Computed values

We ran r2SCAN+rVV10 on the etch step Cl2(g) → 2 Cl (each on 3 Cu) (Cl2 breaking its Cl-Cl bond) on pristine Cu(111) surface (0.88 nm^2 surface supercell) (remark: not checked against measurements; no saddle was found) and found that its transition-state energy relative to the initial state of the path is 0.00 eV. We ran ωB97M-V//ωB97X-D3(BJ) on gaseous GaMe2(vinyl) (name: dimethyl(vinyl)gallium) and found that its cation relaxation energy (E$_{relaxed}$ − E$_{neutral}$ geometry) is -0.93 eV. We ran rev-vdW-DF2 on RuCl2 adsorbed on Al-terminated RuAl(100) and found that its Bader charge on the adsorbate (net) is -2.39 e, its ΔΦ (after minus before adsorption) at one adsorbate per 1.07 nm² is 0.85 eV and its maximum harmonic vibrational wavenumber of the adsorbate is 297 cm-1. We ran DD-RSH-CAM on a substitutional Re impurity at the Ga site in monoclinic gallium(III) oxide (4i site, CN = 6 (O), mean d = 2.00 Å) (remark: spin-orbit coupling matters here, and is left out; less sure for a partly filled d or f shell; the host's gap may be too wide) and found that its (+2/+3) thermodynamic transition level above the valence band edge is 1.73 eV, its (+2/+3) thermodynamic transition level below the conduction band edge is 4.02 eV, its (+1/+2) thermodynamic transition level above the valence band edge is 2.46 eV, its (+1/+2) thermodynamic transition level below the conduction band edge is 3.29 eV, its (0/+1) thermodynamic transition level above the valence band edge is 5.42 eV and its (0/+1) thermodynamic transition level below the conduction band edge is 0.33 eV. When Al$_{2}$Pd [Fm-3m, #225] is calculated with r2SCAN+SOC (remark: not checked against measurements), the ρ₀ × λ, isotropic constant electron mean free path is 7.91 ×10⁻¹⁶ Ω m². When Sr-doped polar orthorhombic HfO$_{2}$ (Pca2₁) with Sr on 3.12% of cation sites and charge-compensating vacancies on 1.56% of O sites (lattice-matched to the polar phase's (001) plane under +3% biaxial strain, own minimum-energy orientation, cation disorder from a single Hf$_{31}$SrO$_{63}$ SQS) is calculated with r2SCAN+rVV10, the volume per cation site is 34.51 Å^3 and the (σ$_{xx}$ + σ$_{yy}$)/2 with z along the plane normal, tensile positive is 8.2 GPa. When the reaction MoH2Cp2(g) + 2 SiH4(g) → MoSi2(s) + 2 CpH(g) + 4 H2(g) is calculated with CCSD(T) with measured sublimation enthalpies and rev-vdW-DF2's formation energy of the solid, the change in enthalpy on reaction, ΔH, at 298 K is -2.05 eV. We ran LAK on r2SCAN geometries on an O atom (bonded to 1 In, 1 Ga and 1 Zn; 2.69 Å from the defect) at an O vacancy holding one H (charge -1; as H on metal; the missing O was bonded to 1 In, 1 Ga and 2 Zn; nearest metals Ga at 1.9 Å, Zn at 2.1 Å, In at 2.3 Å, Ga at 2.4 Å and Zn at 2.5 Å) in non-crystalline InGaZnO$_{4}$ formed by cooling at 270 kelvin per picosecond (remark: such values missed their lab check; a learned potential made the glass; metals trap two of the electrons, and in HSE06 such forms are almost never as stable as charge +1) and found that its NQCC C_Q for ¹⁷O is 4.82 MHz.